{"formula": "Y₃LuN₂Bi₂", "sg": "Imma, no. 74", "xc": "r²SCAN", "mean distance from Lu to its nearest neighbour [Å]": 2.152}